DFT results

Task: estimate the hybrid DFT (HSE06) result for interstitial H near the interface of amorphous Al2O3 on ZnO(11-20) (1.8 Å into the amorphous Al2O3 from interface 1, bonded to 1 O at charge +1, bonded to 1 Al at charge -1) (remark: one site in one model; this method missed its lab check).
Answer: isotropic hyperfine coupling constant A_iso of the 1H nucleus with the most spin density, charge state 0 1035.2 MHz